Calculations on HfZrRh2Cu2Zn2 [C222] with DFT-PBEsol yield a volume of 14.8 Å³ per atom.
With PET-OMat-S (machine-learned potential), we obtain for intermetallic AgPd4Sn [F-43m] a volume of 17.7 Å³ per atom.
Calculations on the radium calcium arsenide RaCa2As2 [P-3m1] with DFT-PBEsol yield a volume of 33.1 Å³ per atom.
Calculations on NaAg3ZrSe4 [P-43m] with Hartree-Fock yield a volume of 35.1 Å³ per atom.